DFT results

Q: What does HSE06 hybrid DFT give for Si on Hf's site next to interstitial O in monoclinic HfO2 (P21/c) (remark: some electrons of Si_Hf–O_i(-4) may be the host's own; Si_Hf–O_i(-4) may not be converged)?
A: The total spin moment for q = -4 is 0 μ_B.